Calculated properties

[harmonic transition-state theory on optB88-vdW//rev-vdW-DF2] reaction TiCpCl3* → Ti(cyclo[CCHCHCHCH])Cl3* + H* on Si-terminated C54-TiSi2(111) precovered with 3.3 (Cp) per nm², 1.82 nm² of surface per periodic cell (remark: the same calculation in rev-vdW-DF2 missed its lab check on clean surfaces' barriers; a lower path may have been missed; may be too fast, as any rise to the separated fragments isn't counted): log10 of the forward rate constant in s⁻¹ (200 °C) = -5.6, log10 of the forward rate constant in s⁻¹ (300 °C) = -2.6, log10 of the forward rate constant in s⁻¹ (400 °C) = -0.4, log10 of the reaction probability per collision from the gas (300 °C, if the layer doesn't block it) = -12.8
[ωB97M-V//r²SCAN+rVV10] β-Si3N4(0001) with mixed NH2 (6.0 per nm²) and NH (6.0 per nm²) termination, reaction N-ZrCl3* + NH3 → N-ZrCl2(NH2)* + HCl (co-reactant's ligand exchange; following N-H* + ZrCl4 → N-ZrCl3* + HCl; the grafted Zr is bonded to one N and three NH2 of the surface), cell cross-section 1.50 nm² parallel to the surface (remark: r2SCAN+rVV10 missed its lab check on barriers; the saddle may be that of another motion): reverse barrier (largest rise from a minimum to a saddle) = 1.07 eV
[PBE0-D3(BJ) on r²SCAN+rVV10 geometries] LaAlO3 (amorphous), reaction Al-O + NH3 → Al-NH2 + H-O of one molecule with one Al-O bond, single site picked for low TS energy, d(Al–O) = 1.78 Å, attacked Al coordination 4 O, leaving O coordination 2 Al + 2 La, angles to the bond at that O = 99°, 109°, 136° (remark: a learned potential made the glass): calculated gap of the cell at Γ (before the molecule comes) = 6.00 eV, calculated gap of the cell at Γ (with the molecule beside it, before it reacts) = 6.12 eV, calculated gap of the cell at Γ (at the transition state) = 6.15 eV, calculated gap of the cell at Γ (in the product) = 5.96 eV
[transition-state theory on r²SCAN+rVV10] isolated Co adatom on Cu(110) under 1.5% biaxial tensile strain (remark: not checked against measurements; the adatom is metastable, as it's lower once it enters or rearranges the surface): rate per path of hopping in the second easiest direction (25 °C) = 5.1e-13 s⁻¹, rate per path of hopping in the second easiest direction (100 °C) = 5e-08 s⁻¹, rate per path of hopping in the second easiest direction (250 °C) = 0.025 s⁻¹, rate per path of hopping in the second easiest direction (400 °C) = 35 s⁻¹
[DFT (PBEsol)] amorphous Mo72Si18N10 (a-Mo72Si18N10), amorphized by a melt-quench cycle (remark: a learned potential made the glass): shortest distance from N to the nearest N = 2.64 Å, shortest distance from N to the nearest Si = 2.74 Å, shortest distance from N to the nearest Mo = 1.95 Å, shortest distance from Si to the nearest Si = 2.38 Å, shortest distance from Si to the nearest Mo = 2.34 Å, shortest distance from Mo to the nearest Mo = 2.39 Å
[LAK on r²SCAN geometries] amorphous 1:3:2 indium-gallium-zinc oxide, Zn atom (bonded to 4 O; 2.96 Å from the defect) at an O vacancy (charge 0; the missing O was bonded to 1 Ga and 3 Zn; nearest metals Zn at 1.2 Å, Ga at 1.4 Å, Zn at 3.0 Å, Zn at 3.2 Å and Ga at 3.2 Å) (remark: such values missed their lab check; a learned potential made the glass; includes a lasting rearrangement of the glass): quadrupole coupling C_Q of ⁶⁷Zn = 38.4 MHz
[hybrid DFT (HSE06)] zircon-type hafnium orthosilicate, defect pair of Al on the Si site and Y on the Hf site, charge -1, spin 1/2, about Cs symmetry, nucleus: Al with 4 O at 1.70 to 1.79 Å, part of the defect, 1.79 Å from the atom with the most spin (remark: the sign means little, as η is near 1): quadrupole coupling eQVzz/h of ²⁷Al = -13.5 MHz, field-gradient asymmetry η = 0.93
[G0W0@ωB97X-D3(BJ)//ωB97X-D3(BJ)] gaseous Zr(OtBu)3, name: tris(tert-butoxo)zirconium (remark: not checked against measurements): binding energy of occupied level 1 (counted from the highest, with levels of like energy grouped) = 5.9 eV, binding energy of occupied level 2 (counted from the highest, with levels of like energy grouped) = 9.8 eV, binding energy of occupied level 3 (counted from the highest, with levels of like energy grouped) = 10.2 eV, binding energy of occupied level 4 (counted from the highest, with levels of like energy grouped) = 12.4 eV, binding energy of occupied level 5 (counted from the highest, with levels of like energy grouped) = 13.0 eV, binding energy of occupied level 6 (counted from the highest, with levels of like energy grouped) = 13.1 eV
[PBEsol ΔSCF on r²SCAN+rVV10 geometries] clean Mo(110) surface, O atom (bonded to C, and to 2 Mo of the surface; one of 2 alike) of intact adsorbed Co(CO)3(NO), surface coverage 0.89 nm⁻² (remark: not checked against measurements): core-level O 1s binding-energy shift (relative to O bonded to C in gaseous Co(CO)3(NO), after adding the adsorbate-free surface's work function) = -3.81 eV
[DFT (r2SCAN)] 4H-carborundum, defect pair of O on the C site and the H interstitial, polytype 4H, defect charge -1, C position with 4-fold Si coordination at 1.89 Å: Bader charge of C (mean over 2 atoms 3.5 Å from the defect's centre) = -2.74 e, Bader charge of C (one atom 3.6 Å from the defect's centre) = -2.76 e
[r²SCAN + Landauer transport] Ni solute at the fcc Al Σ3 (111)[1-10] STGB (coherent twin), substituted for Al, areal solute concentration 1.21 atoms/nm² (remark: this method missed its lab check on pure metals' clean boundaries; the solute hardly binds there; the solute's site lies off the boundary plane; may not be converged): specific resistance added to the clean boundary's = 0.007 fΩ m², specific resistance = 0.143 fΩ m², mean electron reflection probability = 16.6 %, Landauer conductance per area = 1.166 ×10¹⁵ S/m²
[r²SCAN+rVV10] amorphous Si2N2O, reaction Si-N + CH3OH → Si-OCH3 + H-N of one molecule with one Si-N bond, at one 1.73 Å bond picked for a low transition state, with the attacked Si bonded to 1 O and 3 N, and the leaving N to 3 Si at angles of 93° and 156° to the bond, with the molecule beside it, before it reacts (remark: a learned potential made the glass; other bonds change too): Bader charge of the attacked Si = 3.09 e, Bader charge of the leaving N = -2.31 e, Bader charge of the molecule's O = -1.32 e, Bader charge of the transferred H = 0.65 e
[ωB97M-V/SMD//B3LYP-D4] aqueous cleavage of the Sn-O bond of Sn(OH)3-OZn(OH)(H2O)2 (a cluster model of an oxide of In, Ga, Zn or Sn, such as IGZO or ITO) by oxalic acid, 3 additional explicit waters, etchant concentration 1 mol/L, via initial coordination of the entering group to the metal (remark: this method missed its lab check; includes the metal's uptake of water; the metal may hold too few waters; forms with a further bridge, which can be much lower, were left out): electronic energy of the reactant complex relative to the separated reactants = -211.4 kJ/mol, electronic energy of the first transition state relative to the separated reactants (Sn-O forms) = -195.3 kJ/mol, electronic energy of the first intermediate relative to the separated reactants (with the bond whole and a new group other than water on the metal) = -228.0 kJ/mol, electronic energy of the second transition state relative to the separated reactants (Sn-O forms) = -213.5 kJ/mol, electronic energy of the second intermediate relative to the separated reactants (with the bond whole and a new group other than water on the metal) = -268.0 kJ/mol, electronic energy of the third transition state relative to the separated reactants (Sn-O forms, Sn-O breaks and H transfer) = -178.8 kJ/mol
[r²SCAN+rVV10] hydroxylated ZrO2(-111) of the monoclinic phase, with 2.3 terminal and 2.3 bridging OH groups and 2.3 H2O per nm², reaction O-H* + Si2Cl6 → O-Si(SiCl3)Cl2* + HCl (first ligand exchange; SiCl3 = trichlorosilyl), calculated in a cell of 1.33 square nanometers (remark: other bonds change too): zero-point correction to the reaction energy (from the separated reactants to the separated products) = -0.12 eV
[HSE06 on r²SCAN geometries] amorphous Ga-Zn oxide (Ga:Zn = 1:5), O atom (bonded to 4 Zn; 3.13 Å from the defect) at an O vacancy holding two H (charge 0; as two H on metals; the missing O was bonded to 1 Ga and 3 Zn; nearest metals Ga at 1.6 Å, Zn at 2.1 Å, Zn at 2.2 Å, Zn at 3.0 Å and Zn at 3.5 Å) (remark: such values missed their lab check; a learned potential made the glass; includes a lasting rearrangement of the glass): quadrupole coupling C_Q of ¹⁷O = -1.36 MHz
[LAK on r²SCAN geometries] P-4m2 InAlP2 with 6.8×10²⁰ Cd atoms/cm³ occupying 6.25% of the In positions, ordered alloy supercell, periodic charge-neutral doping, pristine r2SCAN lattice constants, SOC not included (remark: not checked against measurements): Fermi level below the valence band edge = 0.183 eV, Fermi level below the conduction band edge = 2.468 eV
[rev-vdW-DF2] bare (10-10) surface of GaN, ordered monolayer of the sulfonic acid C12H26O3S (R-SO3H → RSO3* + H*, R = dodecyl, H* on a surface anion), 3.04 × 10¹⁴ molecules/cm², 1 per cell (remark: this kind of calculation missed its lab check; such changes were mostly too negative): change in work function on coating (the step in the vacuum level, with no band bending) = -0.39 eV
[rev-vdW-DF2] a bilayer of SnSSe (Se-Sn-S from the bottom) on PtSe2 in AbC CaB stacking, sites lettered from the bottom, anions in capitals, strained to a common lattice (remark: not checked against measurements): electrostatic potential step (vacuum above minus below) = -266.6 mV
[DFT (r2SCAN)] IrSi (iridium monosilicide) in Pnma, no. 62, self-supporting film (orientation (101), thickness 1.66 nm), 24 atomic planes, both surfaces ending in Ir 0.21 Å above the adjacent Si plane as cut (remark: magnetic here, unlike the bulk, perhaps spuriously; functionals differ widely on its moments): density of states at the Fermi level = 0.370 states/(eV atom)
[PBEsol on rescaled r²SCAN geometries] TiC in Fm-3m, Ar trapped at a vacancy of Ti, Ar next to 5 Ti and 9 C, host C displaced off the lattice sites, including the vacancy's formation, Ar taken from Ar gas, removed Ti referred to the pure element (remark: not checked against measurements): solution energy (without zero-point energy) = 10.72 eV, solution energy (with zero-point energy from r2SCAN) = 10.77 eV
[r²SCAN+rVV10] amorphous SiO2 with a free OH density of 1.4 nm⁻², etch step (*O)3Si(OH) + HF(g) + NH3(g) → (*O)2SiF(OH) + *OH + NH3(g) (HF breaking the Si-O back bond, with NH3 as the proton's relay), at the silicon atom originally bound to oxygen at 1.62, 1.64, 1.64 and 1.66 Å, with the 1.66 Å bond being cleaved, 1.45 nm² slab model (remark: one patch of a glass that a learned potential made; one site of one small amorphous model; the saddle may be that of another motion; the surface is metastable, as it has a lower form): zero-point correction to the activation barrier (from the adsorbed state) = -0.10 eV, zero-point correction to the transition-state energy (relative to the separated reactants) = 0.15 eV
[optB88-vdW//rev-vdW-DF2] the reaction CH3CH2OH* → CH3CHOH* + H* on Ru(0001) precovered with 11.8 F per nm², 1.02 nm² cell (remark: the same calculation in rev-vdW-DF2 missed its lab check on clean surfaces' barriers; it binds differently on the clean surface): energy of the transition state less that on the clean surface, both relative to the gas = 0.40 eV
[transition-state theory with Eckart tunneling on PBE0-D3(BJ)//ωB97X-D3(BJ)] gas-phase reaction RuO(OH)F3 + H2O → RuO(OH)2F2 + HF (remark: the same calculation in ωB97M-V missed its lab check on rates): log10 of the rate constant in cm³ molecule⁻¹ s⁻¹ (100 °C, high-pressure limit) = -15.8, log10 of the rate constant in cm³ molecule⁻¹ s⁻¹ (200 °C, high-pressure limit) = -15.5, log10 of the rate constant in cm³ molecule⁻¹ s⁻¹ (300 °C, high-pressure limit) = -15.2, log10 of the rate constant in cm³ molecule⁻¹ s⁻¹ (400 °C, high-pressure limit) = -15.0
[r²SCAN+rVV10//rev-vdW-DF2] reaction SiO* → O* + Si* on Si-terminated Mo3Si(110) precovered with 17.7 Si per nm², 1.35 nm² of surface per periodic cell (remark: the same calculation in rev-vdW-DF2 missed its lab check on clean surfaces' barriers; the surface itself rearranges; the barrier may be too high, as the path starts above the reactants' lowest state; the search may have missed a lower arrangement of the layer): activation barrier from the adsorbed reactant = 0.97 eV, reverse activation barrier from the separately adsorbed products = 1.28 eV